At the PBEsol level, LiNa₄I₅ [No. 166] shows an electron effective mass m* of 0.26 mₑ.